First-principles data

BiSSbTe2, nanosheet, -1% biaxial strain in its plane; DFT-PBE; mean nearest-neighbour distance 2.966 Å; z_max − z_min of the atomic positions 7.102 Å; shortest Bi–X distance (X in the first shell) 2.974 Å; longest Bi bond length in the first coordination shell 3.055 Å